## Cd4S3O (space group Cm)
DFT-PBEsol results
ΔHf: -0.67 eV per atom

## Sn3GeC2Pb2 (space group R3m)
DFT-r2SCAN results
ΔHf: 0.70 eV per atom

## CsRbPbBrI3 (space group Imm2)
PET-MAD-S 1.6 (machine-learned potential) results
ΔHf: -1.53 eV per atom

## Sc4NiCu3 (space group P4/mmm)
PET-OMat-S (machine-learned potential) results
ΔHf: -0.33 eV per atom

## TaRhAgCu (space group F-43m)
DFT-r2SCAN results
ΔHf: 0.10 eV per atom

## Pb3Sn2Se2Te3 (space group R3m)
DFT-r2SCAN results
ΔHf: -0.47 eV per atom

## VZr2S3Se3 (space group P3m1)
DFT-HSE06 results
remark: doubtful: it includes the strain energy of another functional's geometry
ΔHf: -1.39 eV per atom

## MgGa2 (space group R32)
r²SCAN+rVV10 results
remark: doubtful: it includes the strain energy of another functional's geometry
ΔHf: -0.02 eV per atom
experimental value: MgGa2 (phase not stated): formation enthalpy -27.72 kJ/mol (derived from measured fusion and liquid mixing enthalpies, fusion and mixing calorimetry)

## AgHg2InTe3Se (space group Cm)
DFT-PBEsol results
ΔHf: -0.21 eV per atom

## TaW2S2Se4 (space group P3m1)
rev-vdW-DF2 results
remark: doubtful: it includes the strain energy of another functional's geometry
ΔHf: -0.59 eV per atom

## Ti3W5 (space group Pmm2)
DFT-PBEsol results
ΔHf: 0.04 eV per atom

## Ag2Cd2I3Cl3 (space group Cm)
DFT (LDA) results
ΔHf: -0.80 eV per atom

## ZrSiCSn (space group P3m1)
DFT-PBEsol results
ΔHf: 0.45 eV per atom

## Ti4RuPd (space group P4/mmm)
DFT-r2SCAN results
ΔHf: -0.52 eV per atom

## ScZr3Ga2 (space group P-4m2)
DFT-PBEsol results
ΔHf: -0.42 eV per atom

## HfTi3Sn2C6 (space group P3m1)
DFT (LDA) results
remark: doubtful: it includes the strain energy of another functional's geometry
ΔHf: 0.21 eV per atom

## CdCuAg4 (space group C2/m)
DFT-PBEsol results
ΔHf: 0.02 eV per atom

## Sc4InAl3N8 (space group R3m)
DFT-r2SCAN results
ΔHf: -1.53 eV per atom

## Mg3PbSe4 (space group I-42m)
rMS-RPBEl results
ΔHf: -0.99 eV per atom

## Zr2PtH2 (space group I4/mmm)
DFT-r2SCAN results
ΔHf: -0.77 eV per atom

## InGaAs2O8 (space group P-1)
SCAN results
remark: doubtful: it includes the strain energy of another functional's geometry
ΔHf: -1.60 eV per atom

## AgCuGa (space group Cc)
DFT-r2SCAN results
ΔHf: 0.03 eV per atom

## ZnMoPt6 (space group P4/mmm)
DFT-PBEsol results
ΔHf: -0.35 eV per atom

## Be2CdSe2Te (space group Cmc2_1)
DFT-HSE06 results
ΔHf: -0.72 eV per atom

## lanthanum niobate (LaNbO4) (space group C2/m)
DFT-PBEsol results
ΔHf: -3.08 eV per atom

## Ag2InAlSe4 (space group I-4)
r²SCAN+D4 results
ΔHf: -0.62 eV per atom

## Cd2Nb2S7 (space group C2/m)
DFT-PBEsol results
ΔHf: -0.62 eV per atom

## FrCsPtH2 (space group Cmcm)
PBEsol+SOC results
remark: doubtful: it includes the strain energy of another functional's geometry
ΔHf: -0.24 eV per atom

## Pt2Ni2AgIrAl6 (space group I4mm)
DFT-HSE06 results
ΔHf: -0.78 eV per atom

## YSbO4 (space group I4_1/a)
AM05 results
remark: doubtful: it includes the strain energy of another functional's geometry
ΔHf: -2.26 eV per atom

## WSTe (space group C2/m)
DFT-HSE06 results
remark: doubtful: it includes the strain energy of another functional's geometry
ΔHf: -0.21 eV per atom

## FePdPt2 (space group P4/mmm)
N12 results
ΔHf: -0.12 eV per atom